compound & theory & remark & dissociation energy at 0 K [eV] \\
\hline
the gas-phase dissociation RuO3F⁺ → RuO2F + O⁺ & ωB97M-V//ωB97X-D3(BJ) & not checked against measurements; unsure, as CCSD(T) disagrees; the double hybrid and the other functionals disagree & 6.03 \\
the gas-phase dissociation InMe2(NiPr2)⁺ → InMe2 + NiPr2⁺ (rearranged) & ωB97M-V//ωB97X-D3(BJ) & not checked against measurements & 1.16 \\
gas-phase dissociation SiMe(NH2)⁺ → Si(NH2) + CH3⁺ & ωB97M-V//ωB97X-D3(BJ) & not checked against measurements & 4.98 \\
the gas-phase dissociation SnH2(OH2)⁻ (in loosely held pieces) → SnH(OH2)⁻ (as loosely held pieces) + H & ωB97M-V//ωB97X-D3(BJ) & not checked against measurements & 2.69 \\